ωB97M-V/SMD//B3LYP-D4 run on aqueous cleavage of the Si-Si bond of SiH3-SiH3 (a cluster model of silicon) by water (helped by ethylenediamine), 3 extra explicit H2O, [etchant] = 1 M, associative pathway (remark: this method missed its lab check; in ωB97M-V/SMD it lies below a neighboring minimum, so is no barrier from that side) finished: Gibbs energy of the third transition state relative to the separated reactants (H transfer, 25 °C) = 49.6 kJ/mol
LC-ωPBE-D3(BJ)/SMD//B3LYP-D4 run on aqueous reaction SiH2(SiH3)-OH + HF (Si–O cleavage, silicon cluster model), 3 extra explicit H2O, [etchant] = 1 M, associative pathway (remark: this method missed its lab check; no saddle was found, so a constrained structure stands in for it) finished: Gibbs energy of the third transition state relative to the separated reactants (Si-O breaks, 25 °C) = 18.1 kJ/mol
r²SCAN-D4/SMD//B3LYP-D4 run on the aqueous cleavage of the Si-O bond of Si(OSiH3)2Cl-OSiH3 (a cluster model of SiO2) by water (helped by H3PO4), 3 further explicit waters, etchant at 1 mol/L, associative path (remark: this method missed its lab check; in ωB97M-V/SMD it lies below a neighboring minimum, so is no barrier from that side) finished: Gibbs energy of the third transition state relative to the separated reactants (2 H transfers, 25 °C) = 52.3 kJ/mol, Gibbs energy of the fourth transition state relative to the separated reactants (Si-O breaks, 25 °C) = 56.8 kJ/mol
PBE0-D3(BJ)/SMD//B3LYP-D4 run on H3O⁺-assisted cleavage of the Si–N bond of Si(NH2)2F-NHSiH3 (a Si3N4 model cluster) by HF in water, associative route in 1 M pre-associated etchant with 3 extra explicit solvent waters (remark: this method missed its lab check; in ωB97M-V/SMD it lies below a neighboring minimum, so is no barrier from that side) finished: Gibbs energy of the third transition state relative to the separated reactants (H transfer, 25 °C) = -99.8 kJ/mol
ωB97M-V/C-PCM//B3LYP-D4 run on Si(OSiH3)2Cl–OSiH3 + H2O (aqueous Si–O cleavage, SiO2 cluster model), extra explicit H2O: 3, medium: pure water, mechanism: associative (remark: this method missed its lab check; in ωB97M-V/SMD it lies below a neighboring minimum, so is no barrier from that side) finished: Gibbs energy of the third transition state relative to the separated reactants (H transfer, 25 °C) = 61.4 kJ/mol
ωB97M-V/SMD//B3LYP-D4 run on hydrolysis of Si(OSiH3)3-NHSiH3 (a SiON cluster model) at the Si-N bond by liquid water, extra explicit H2O: 3, medium: pure water, mechanism: associative (remark: this method missed its lab check; in ωB97M-V/SMD it lies below a neighboring minimum, so is no barrier from that side) finished: Gibbs energy of the third transition state relative to the separated reactants (H transfer, 25 °C) = 78.7 kJ/mol
LC-ωPBE-D3(BJ)/SMD//B3LYP-D4 run on Si(CH3)(NH2)2–NHSiH3 + H2O (aqueous Si–N cleavage, SiCN cluster model), extra explicit H2O: 3, medium: pure water, mechanism: associative (remark: this method missed its lab check; in ωB97M-V/SMD it lies below a neighboring minimum, so is no barrier from that side) finished: Gibbs energy of the third transition state relative to the separated reactants (H transfer, 25 °C) = 21.5 kJ/mol
r²SCAN-D4/SMD//B3LYP-D4 run on OH⁻ attack on a Si(NH2)3-NHSi(CH3)3 cluster representing SiCN with Si–N bond rupture in aqueous medium, 3 extra explicit H2O, [etchant] = 1 M, associative pathway (remark: this method missed its lab check; in ωB97M-V/SMD it lies below a neighboring minimum, so is no barrier from that side) finished: Gibbs energy of the third transition state relative to the separated reactants (Si-N breaks, 25 °C) = 45.4 kJ/mol
PBE0-D3(BJ)/SMD//B3LYP-D4 run on aqueous Si-O scission with H2SO4 as the etching species (Si(OH)3-OSi(OH)3 cluster for SiO2), associative route in 1 M pre-associated etchant with 3 extra explicit solvent waters (remark: this method missed its lab check; in ωB97M-V/SMD it lies below a neighboring minimum, so is no barrier from that side) finished: Gibbs energy of the third transition state relative to the separated reactants (Si-O breaks, 25 °C) = 58.3 kJ/mol
ωB97M-V/C-PCM//B3LYP-D4 run on combined attack of H3PO4 and H3O⁺ on a SiF3-OSiH3 cluster representing SiO2 with Si–O bond rupture in aqueous medium, associative route in 1 M pre-associated etchant with 3 extra explicit solvent waters (remark: this method missed its lab check; no saddle was found, so a constrained structure stands in for it) finished: Gibbs energy of the third transition state relative to the separated reactants (Si-O breaks, 25 °C) = 66.4 kJ/mol
ωB97M-V/C-PCM//B3LYP-D4 run on cleavage of the Si–N bond in the silicon nitride model cluster SiF3-NHSiH3 by aqueous OH⁻ in the presence of N(CH3)4⁺, associative route in 1 M pre-associated etchant with 3 extra explicit solvent waters (remark: this method missed its lab check; in ωB97M-V/SMD it lies below a neighboring minimum, so is no barrier from that side) finished: Gibbs energy of the third transition state relative to the separated reactants (H transfer, 25 °C) = -35.9 kJ/mol, Gibbs energy of the fourth transition state relative to the separated reactants (Si-N breaks, 25 °C) = -48.6 kJ/mol
LC-ωPBE-D3(BJ)/SMD//B3LYP-D4 run on aqueous-phase scission of the Si-O linkage by HF with H3O⁺ in the Si(CH3)(OH)2-OSi(OH)3 cluster representing a low-κ organosilicate dielectric, associative route in 1 M pre-associated etchant with 3 extra explicit solvent waters (remark: this method missed its lab check; in ωB97M-V/SMD it lies below a neighboring minimum, so is no barrier from that side) finished: Gibbs energy of the third transition state relative to the separated reactants (H transfer, 25 °C) = 43.0 kJ/mol
ωB97M-V/C-PCM//B3LYP-D4 run on H3O⁺-assisted cleavage of the Si–N bond of Si(NHSiH3)(NH2)2-NHSiH3 (a Si3N4 model cluster) by HF in water, associative route in 1 M pre-associated etchant with 3 extra explicit solvent waters (remark: this method missed its lab check; in ωB97M-V/SMD it lies below a neighboring minimum, so is no barrier from that side) finished: Gibbs energy of the third transition state relative to the separated reactants (H transfer, 25 °C) = -68.3 kJ/mol
ωB97M-V/SMD//B3LYP-D4 run on cleavage of the Si–N bond of the silicon nitride cluster model Si(OH)3-NHSiF3 by HF in aqueous solution, 3 extra explicit H2O, [etchant] = 1 M, associative pathway (remark: this method missed its lab check; in ωB97M-V/SMD it lies below a neighboring minimum, so is no barrier from that side) finished: Gibbs energy of the third transition state relative to the separated reactants (Si-N breaks, 25 °C) = 8.2 kJ/mol
LC-ωPBE-D3(BJ)/SMD//B3LYP-D4 run on H2PO4⁻ attack on a SiF3-OSi(OH)3 cluster representing SiO2 with Si–O bond rupture in aqueous medium, 3 extra explicit H2O, [etchant] = 1 M, associative pathway (remark: this method missed its lab check; in ωB97M-V/SMD it lies below a neighboring minimum, so is no barrier from that side) finished: Gibbs energy of the third transition state relative to the separated reactants (H transfer, 25 °C) = -19.1 kJ/mol
r²SCAN-D4/SMD//B3LYP-D4 run on H3O⁺-assisted cleavage of the Si–N bond of Si(NHSiH3)2F-NHSiH3 (a Si3N4 model cluster) by HF in water, associative route in 1 M pre-associated etchant with 3 extra explicit solvent waters (remark: this method missed its lab check) finished: Gibbs energy of the third transition state relative to the separated reactants (Si-O forms, 25 °C) = -8.7 kJ/mol, Gibbs energy of the fourth intermediate relative to the separated reactants (adduct, 25 °C) = -48.6 kJ/mol, Gibbs energy of the fifth intermediate relative to the separated reactants (adduct, 25 °C) = -36.5 kJ/mol, Gibbs energy of the fifth transition state relative to the separated reactants (2 H transfers, 25 °C) = -33.3 kJ/mol, Gibbs energy of the sixth intermediate relative to the separated reactants (adduct, 25 °C) = -75.3 kJ/mol, Gibbs energy of the sixth transition state relative to the separated reactants (Si-N breaks, 25 °C) = -39.7 kJ/mol
PBE0-D3(BJ)/SMD//B3LYP-D4 run on the aqueous cleavage of the Si-O bond of SiF3-OSi(OH)3 (a cluster model of SiO2) by HF, 3 further explicit waters, etchant at 1 mol/L, associative path (remark: this method missed its lab check; in ωB97M-V/SMD it lies below a neighboring minimum, so is no barrier from that side) finished: Gibbs energy of the third transition state relative to the separated reactants (H transfer, 25 °C) = 9.8 kJ/mol
ωB97M-V/SMD//B3LYP-D4 run on the aqueous cleavage of the Si-H bond of SiH(GeH3)F-H (a cluster model of SiGe) by OH⁻, 3 further explicit waters, etchant at 1 mol/L, associative path (remark: this method missed its lab check; in ωB97M-V/SMD it lies below a neighboring minimum, so is no barrier from that side) finished: Gibbs energy of the third transition state relative to the separated reactants (H transfer, 25 °C) = 9.8 kJ/mol
r²SCAN-D4/SMD//B3LYP-D4 run on the aqueous cleavage of the Si-Si bond of SiH2-SiH2 in the ring SiH2(SiH2)4 (a cluster model of amorphous silicon) by HF2⁻, 3 further explicit waters, etchant at 1 mol/L, associative path (remark: this method missed its lab check; no saddle was found, so a constrained structure stands in for it) finished: Gibbs energy of the third transition state relative to the separated reactants (Si-F forms and 2 H transfers, 25 °C) = 81.5 kJ/mol
ωB97M-V/C-PCM//B3LYP-D4 run on aqueous cleavage of the B-N bond of B(OH)2-NHBH2 (a cluster model of boron nitride) by HF, 3 extra explicit H2O, [etchant] = 1 M, associative pathway (remark: this method missed its lab check; in ωB97M-V/SMD it lies below a neighboring minimum, so is no barrier from that side) finished: Gibbs energy of the third transition state relative to the separated reactants (B-N breaks, 25 °C) = 40.0 kJ/mol
PBE0-D3(BJ)/SMD//B3LYP-D4 run on H3O⁺-assisted cleavage of the Si–N bond of SiF3-NHSiH3 (a Si3N4 model cluster) by HF in water, associative route in 1 M pre-associated etchant with 3 extra explicit solvent waters (remark: this method missed its lab check; no saddle was found, so a constrained structure stands in for it) finished: Gibbs energy of the third transition state relative to the separated reactants (Si-N breaks, 25 °C) = 19.1 kJ/mol
LC-ωPBE-D3(BJ)/SMD//B3LYP-D4 run on aqueous Ga-P scission with HBr as the etching species (GaCl2(H2O)-PH2 cluster for GaP), reactants plus 3 explicit H2O, preformed etchant complex conc. 1 M, incoming group attaches to the metal first (remark: this method missed its lab check; in ωB97M-V/SMD it lies below a neighboring minimum, so is no barrier from that side; includes the metal's uptake of water; the metal may hold too few waters) finished: Gibbs energy of the third transition state relative to the separated reactants (Ga-P breaks, 25 °C) = -19.0 kJ/mol
r²SCAN-D4/SMD//B3LYP-D4 run on Al(OH)2(H2O)-NHAl(OH)2(H2O) + 2 HF reaction (aqueous, Al-N cleavage, AlN cluster model), reactants plus 3 explicit H2O, preformed etchant complex conc. 1 M, incoming group attaches to the metal first (remark: this method missed its lab check; no saddle was found, so a constrained structure stands in for it; includes the metal's uptake of water; the metal may hold too few waters; forms with a further bridge, which can be much lower, were left out) finished: Gibbs energy of the third transition state relative to the separated reactants (Al-N breaks, 25 °C) = -47.8 kJ/mol
ωB97M-V/C-PCM//B3LYP-D4 run on the aqueous cleavage of the Si-N bond of Si(OSi(OH)3)(OH)2-NHSiH3 (a cluster model of nitride with silica on it) by OH⁻, 3 further explicit waters, etchant at 1 mol/L, associative path (remark: this method missed its lab check; in ωB97M-V/SMD it lies below a neighboring minimum, so is no barrier from that side) finished: Gibbs energy of the third transition state relative to the separated reactants (Si-N breaks, 25 °C) = -1.5 kJ/mol